{"formula": "unpassivated, adsorbate-free Ge(001) surface, 2×1", "case": "reaction PH3(g) → PH2* + H* (dissociative adsorption; PH2 goes to the B atom and H to the Ge atom) at the two atoms of one dimer (bare Ge and bare B), 2.56 nm² supercell", "xc": "rev-vdW-DF2//r2SCAN+rVV10", "remark": "r2SCAN+rVV10 missed its lab check on barriers", "barrier height referenced to the adsorbed state [eV]": 0.84, "ETS relative to separated reactants [eV]": -0.36, "energy barrier of the reverse step [eV]": 0.93}
{"formula": "hexagonal hafnium metal (Hf)", "sg": "P6_3/mmc", "case": "interstitial palladium diffusion", "xc": "PBEsol on r2SCAN geometries", "remark": "the same calculation in r2SCAN missed its lab check", "height of the highest saddle point above the substitutional configuration of the diffusing atom [eV]": 2.40}
{"formula": "planar-constrained hexagonal h-ZnO with 25% of the cations replaced by Be", "case": "-3% biaxial strain relative to the wurtzite phase's (0001) plane, one Zn36Be12O48 SQS cell", "xc": "r2SCAN+rVV10", "remark": "not checked against measurements", "energy relative to the wurtzite film [meV per formula unit]": 301.1}
{"formula": "reaction Mo((CH3)3CN)2(N(CH3)2)2* → Mo(CH3C(CH2)(CH3)N)((CH3)3CN)(N(CH3)2)2* + H* on Si-terminated tetragonal MoSi2(112) precovered with 19.4 Mo per nm²", "case": "supercell area of 1.65 nm²", "xc": "rev-vdW-DF2", "remark": "this method missed its lab check on clean surfaces' barriers; an adsorbed state may be short-lived", "reaction barrier measured from the adsorbed reactant [eV]": 0.60}
{"formula": "initially clean α-Al2O3(0001) after substitution of O by 2 F (0.7 nm⁻²)", "case": "recoil ejection of F from the surface, F atom 2.33 Å below the topmost atom, with 3 F-Al bonds to the surface, recoil along the outward surface normal, 1.37 nm² cell, 0 K", "xc": "r2SCAN meta-GGA", "mean length of its F-Al bonds to the surface before the kick [Å]": 1.94, "q(F) of the kicked atom (Bader partitioning, before recoil) [e]": -0.91, "average Bader charge on the bonded Al neighbours prior to recoil [e]": 2.50}
{"formula": "cubic ordered Mg0.75Cd0.25Te", "sg": "P-43m", "case": "erbium atom occupying a cadmium lattice site, chemically ordered alloy, elemental reservoirs (Δμi = 0 for all species)", "xc": "rev-vdW-DF2 with HSE06 band edges", "remark": "the guest's 4f shell is frozen; not checked against measurements", "formation energy with the Fermi level at midgap [eV]": -1.26, "thermodynamically stable charge state at EF = E_VBM + Eg/2 [e]": 1}
{"formula": "cubic zinc telluride (ZnTe)", "sg": "F-43m", "case": "tensile loading in the [100] direction, uniaxial stress state", "xc": "r2SCAN meta-GGA", "volume change at 1% tensile strain [%]": 0.3, "volume change at 2.5% tensile strain [%]": 0.7, "volume change at 5% tensile strain [%]": 1.6, "volume change at 7.5% tensile strain [%]": 2.5, "volume change at 10% tensile strain [%]": 3.4, "volume change at 12.5% tensile strain [%]": 4.5}
{"formula": "amorphous In-Zn oxide (In:Zn = 1:2)", "case": "O atom (bonded to 1 In and 3 Zn; 2.99 Å from the defect) at an O vacancy (charge 0; the missing O was bonded to 4 Zn; nearest metals Zn at 1.4 Å, Zn at 1.6 Å, Zn at 1.7 Å, Zn at 2.3 Å and Zn at 3.1 Å)", "xc": "r2SCAN meta-GGA", "remark": "not checked against measurements; a learned potential made the glass; with the core hole its sign may differ", "O 1s XPS binding energy shift (initial-state approximation) referenced to the mean of all O sites in the defect-free film [eV]": 0.13, "O 1s binding energy shift in the initial-state approximation, relative to the same atom without the defect [eV]": 0.08}
{"formula": "vitreous La2Si2O7", "case": "reaction Si-O + H2 → Si-H + H-O of one molecule with one Si-O bond, 3 typical bonds, averaged", "xc": "r2SCAN+rVV10", "remark": "this method missed its lab check on reaction energies; a learned potential made the glass; the search is unsure in glasses with a metal; at some sites the attacked bond doesn't fully break", "E(product) − E(empty glass) − E(free molecule) [eV]": 1.57}
{"formula": "α-cristobalite SiO2(101) surface with 4.9 single silanol groups per nm²", "case": "C atom (in a molecule with no bond to the surface; bonded to H, 2 C and Ru; C-C 1.41 to 1.42 Å, C-Ru 2.22 Å; one of 6 alike) of intact adsorbed (benzene)(1,3-cyclohexadiene)ruthenium, surface coverage 0.61 nm⁻²", "xc": "PBEsol ΔSCF on r2SCAN+rVV10 geometries", "remark": "not checked against measurements", "core-level C 1s binding-energy shift (relative to C bonded to H, 2 C and Ru in gaseous Ru(C6H6)(chd), a mean over 6 such atoms) [eV]": 0.02}
{"formula": "amorphous HfO2 on amorphous In2O3", "case": "added F atom (bonded to 2 Hf at 2.11 Å with an angle of 139°; 5.5 Å into the amorphous HfO2 from the interface) at an O vacancy with added F (charge +1; 5.5 Å into the amorphous HfO2 from the interface) in a stack", "xc": "HSE06 ΔSCF", "remark": "atoms' shifts narrowly missed their lab check; one small model of the interface", "F 1s BE vs. amorphous In2O3 VBM (calibrated to one measured line) [eV]": 683.30}
{"formula": "reaction Rh(acac)(cod)* → Rh(CH3C(O)CHC(CH2)O)(cod)* + H* on Rh(211) precovered with 1.1 acac per nm²", "case": "1.78 nm² cell, acac: acetylacetonate, cod: 1,5-cyclooctadiene", "xc": "r2SCAN+rVV10//rev-vdW-DF2", "remark": "the same calculation in rev-vdW-DF2 missed its lab check on clean surfaces' barriers; the slab's lower magnetic state isn't used", "reaction barrier measured from the adsorbed reactant [eV]": 0.37, "transition-state energy relative to the gas-phase reactant [eV]": -3.83}